Computed values

YSc$_{2}$ZrO (P4/mmm) was studied in r²SCAN, where its reflectance at 450 nm equals 48 %, its reflectance at 550 nm equals 47 %, its reflectance at 633 nm equals 52 % and its reflectance at 650 nm equals 53 %. LaTaN$_{2}$ (Pnma) was studied in r²SCAN, where its reflectance at 450 nm equals 34 %, its reflectance at 550 nm equals 39 %, its reflectance at 633 nm equals 43 % and its reflectance at 650 nm equals 45 %. NbCoZn (P-62m) was studied in r²SCAN, where its reflectance at 450 nm equals 59 %, its reflectance at 550 nm equals 60 %, its reflectance at 633 nm equals 61 % and its reflectance at 650 nm equals 61 %. Within r²SCAN, Zr$_{2}$InSb$_{3}$ (P$\bar{4}$m2) is found to have a reflectance at 450 nm of 50 %, a reflectance at 550 nm of 46 %, a reflectance at 633 nm of 43 % and a reflectance at 650 nm of 44 %. La3AgAl3Si2 (P-62m) was studied in r²SCAN, where its reflectance at 450 nm equals 55 %, its reflectance at 550 nm equals 60 %, its reflectance at 633 nm equals 57 % and its reflectance at 650 nm equals 57 %. Within r²SCAN, SrPd$_{3}$S$_{4}$ (Pm$\bar{3}$n) is found to have a reflectance at 450 nm of 42 %, a reflectance at 550 nm of 40 %, a reflectance at 633 nm of 44 % and a reflectance at 650 nm of 46 %. Within r²SCAN, FeNi$_{3}$B$_{2}$ (Fmm2) is found to have a reflectance at 450 nm of 56 %, a reflectance at 550 nm of 55 %, a reflectance at 633 nm of 54 % and a reflectance at 650 nm of 55 %. Within r²SCAN, Sc$_{2}$AgSn (P4/mmm) is found to have a reflectance at 450 nm of 41 %, a reflectance at 550 nm of 41 %, a reflectance at 633 nm of 41 % and a reflectance at 650 nm of 42 %. Ca2Rh3IrSi4 (P-4m2) was studied in r²SCAN, where its reflectance at 450 nm equals 46 %, its reflectance at 550 nm equals 57 %, its reflectance at 633 nm equals 60 % and its reflectance at 650 nm equals 60 %. Within r²SCAN, Nb$_{3}$MoRu$_{2}$ (Cmmm) is found to have a reflectance at 450 nm of 61 %, a reflectance at 550 nm of 64 %, a reflectance at 633 nm of 62 % and a reflectance at 650 nm of 62 %. Within r²SCAN, ScMn$_{2}$Al (P4mm) is found to have a reflectance at 450 nm of 48 %, a reflectance at 550 nm of 60 %, a reflectance at 633 nm of 59 % and a reflectance at 650 nm of 59 %. Within r2SCAN+rVV10, Y$_{2}$InP (R$\bar{3}$m) is found to have a reflectance at 450 nm of 39 %, a reflectance at 550 nm of 43 %, a reflectance at 633 nm of 40 % and a reflectance at 650 nm of 40 %. Within r²SCAN, DyCuSn (P63mc) is found to have a reflectance at 450 nm of 47 %, a reflectance at 550 nm of 56 %, a reflectance at 633 nm of 58 % and a reflectance at 650 nm of 57 %. C$_{8}$H$_{4}$CuN$_{4}$NiS$_{4}$ (P4$_{2}$/mmc) was studied in r2SCAN+rVV10, where its reflectance at 450 nm equals 17 %, its reflectance at 550 nm equals 10 %, its reflectance at 633 nm equals 13 % and its reflectance at 650 nm equals 15 %. Within r²SCAN, LaNiGa2 (Cmmm) is found to have a reflectance at 450 nm of 46 %, a reflectance at 550 nm of 46 %, a reflectance at 633 nm of 50 % and a reflectance at 650 nm of 50 %. Hf4Co4Si7 (I4/mmm) was studied in r²SCAN, where its reflectance at 450 nm equals 45 %, its reflectance at 550 nm equals 45 %, its reflectance at 633 nm equals 47 % and its reflectance at 650 nm equals 47 %. Within r2SCAN+rVV10, LaInSnBi (Pmmm) is found to have a reflectance at 450 nm of 60 %, a reflectance at 550 nm of 66 %, a reflectance at 633 nm of 69 % and a reflectance at 650 nm of 70 %. Within r²SCAN, BaCu (Pnma) is found to have a reflectance at 450 nm of 44 %, a reflectance at 550 nm of 55 %, a reflectance at 633 nm of 57 % and a reflectance at 650 nm of 57 %. Within r2SCAN+rVV10, In$_{5}$Bi$_{3}$ (Cmmm) is found to have a reflectance at 450 nm of 84 %, a reflectance at 550 nm of 81 %, a reflectance at 633 nm of 81 % and a reflectance at 650 nm of 82 %. BaRhN (P42/mmc) was studied in r²SCAN, where its reflectance at 450 nm equals 40 %, its reflectance at 550 nm equals 30 %, its reflectance at 633 nm equals 44 % and its reflectance at 650 nm equals 46 %. Within r²SCAN, Ca$_{2}$PtCu (P2$_{1}$/m) is found to have a reflectance at 450 nm of 45 %, a reflectance at 550 nm of 52 %, a reflectance at 633 nm of 51 % and a reflectance at 650 nm of 51 %. AgZn$_{2}$Al$_{2}$ (R$\bar{3}$m) was studied in r²SCAN, where its reflectance at 450 nm equals 83 %, its reflectance at 550 nm equals 83 %, its reflectance at 633 nm equals 85 % and its reflectance at 650 nm equals 85 %. Within r2SCAN+rVV10, Ge$_{5}$SbTe$_{4}$ (I4/mmm) is found to have a reflectance at 450 nm of 82 %, a reflectance at 550 nm of 80 %, a reflectance at 633 nm of 82 % and a reflectance at 650 nm of 82 %. YIrPdGe$_{2}$ (I$\bar{4}$m2) was studied in r²SCAN, where its reflectance at 450 nm equals 43 %, its reflectance at 550 nm equals 51 %, its reflectance at 633 nm equals 49 % and its reflectance at 650 nm equals 50 %.